Crystal; Symmetry; Case; Functional; Remark; Result
isolated Ga adatom on Co(0001); -; -; r²SCAN+rVV10; this method missed its lab check on barriers; adatom migration barrier for hopping in the most favorable direction 0.149 eV
ordered Hf₀.₅Zr₀.₅O₂; No. 7; Y-H pair (Y_Hf–Hᵢ), polar orthorhombic phase, Hf and Zr in alternate (001) planes, charge -1, spin 1/2, about C1 symmetry, nucleus: Zr with 7 O at 2.03 to 2.30 Å, 3.55 Å from the atom with the most spin; DD-PBE0 on HSE06 geometries; this charge is never the stable one; spin density integrated over the atom's Voronoi cell 0.009 electrons